Computed values

formula	space group	method	remark	highest zone-center phonon [cm⁻¹]
VFe2ZnN	P4/mmm, No. 123	MACE-MPA-0 (machine-learned potential)	not the ground state; without LO-TO splitting	538